DFT results

BiInS3, two-dimensional crystal
functional: PBE+D3(BJ)
remark: doubtful
conduction band minimum below the vacuum level: 4.71 eV